First-principles data

## reaction Mo((CH3)3CN)2(NH2)* → Mo((CH3)3CNH)((CH3)3CN)(NH)* on Mo/N-terminated β-Mo2N(001)
RPBE//rev-vdW-DF2 results
remark: this method puts whole depositions too far uphill; the program warned about an electronic state
reaction energy (each species adsorbed separately): 0.03 eV